DFT results

At the PBEsol level, tetragonal YSc3Cu4 [No. 123] shows an elastic tensor component C33 of 134.7 GPa, an elastic tensor component C44 of 42.56 GPa, a VRH Poisson's ratio of 0.315, a longitudinal sound velocity vl (polycrystalline) of 5.014 km/s, a transverse wave speed cT in a polycrystalline solid of 2.608 km/s and a Debye temperature from elastic wave velocities of 335.2 K. According to HSE06, MgHf2Sn [P4/mmm] has a density of states within about 0.2 eV of the Fermi energy of 0.598 states/eV per atom and a ⟨vF⟩ of 5.347 10⁵ m/s. According to r²SCAN, tetragonal Ca3MgSc2Ag6 [No. 107] has a density of states within about 0.4 eV of the Fermi energy of 0.620 states/eV per atom, a highest Gamma-point phonon wavenumber of the calculated cell of 214.4 cm⁻¹ and an alloy formation enthalpy from the P4/mmm parent compounds Ca2ScAg3 and Mg2ScAg3 of 10.39 meV per atom. According to r²SCAN, orthorhombic YbAgRuSi2 [No. 22] has an alloy formation enthalpy from the I4/mmm parent compounds YbRu2Si2 and YbAg2Si2 of 123.3 meV per atom. At the MACE-MPA-0 (machine-learned potential) level, In3Ga2P2Sb3 [C2] (remark: without LO-TO splitting) shows an ω_max(Γ) of 321 cm⁻¹. According to PBEsol, trigonal MgCdSSe [No. 156] (external pressure of 3 GPa) has a (V − V0)/V0 of -4.810 %. At the r²SCAN level, monoclinic ZnAl2SeS3 [No. 8] shows a low-frequency dielectric constant of 7.7. According to PBEsol, HfZr5N2 [C2] has a calculated band gap of 0.00 eV.